1. Ti(HCl)(NH2)Cl* formation from Ti(NH3)Cl2* on N/Ti-terminated TiN(100): rev-vdW-DF2 d_TS(N-H), breaking bond 2.41 Å, Cl-H bond length in the transition state (forming bond) 1.30 Å, TS imaginary mode frequency with a frozen slab (absolute value) 223 1/cm, total net Bader charge of the adsorbed species in the TS geometry -0.09 e, E_ZPE(TS) − E_ZPE(IS) -0.16 eV
2. TaN(10-11) surface reaction Ta(NH)Cl* → TaNCl* + H* (ε phase, N-terminated slab): rev-vdW-DF2 d_TS(N-H), breaking bond 1.30 Å, TS imaginary mode frequency with a frozen slab (absolute value) 1261 1/cm, total net Bader charge of the adsorbed species in the TS geometry 0.07 e, E_ZPE(TS) − E_ZPE(IS) -0.15 eV
3. the reaction NH2N* → NHN* + H* on Mo/N-terminated β-Mo2N(001): rev-vdW-DF2 d_TS(N-H), breaking bond 1.37 Å, TS imaginary mode frequency with a frozen slab (absolute value) 1205 1/cm, total net Bader charge of the adsorbed species in the TS geometry -1.03 e, E_ZPE(TS) − E_ZPE(IS) -0.17 eV